Simulation summary

With PET-OMAD-S (machine-learned potential), we obtain for intermetallic AgSnBi in I4mm, no. 107 a heat of formation of 0.04 eV per atom.